compound, space group, case, method, theoretical band gap [eV]
HfFe4Al8, I4/mmm, at 5 GPa, r²SCAN, 0.00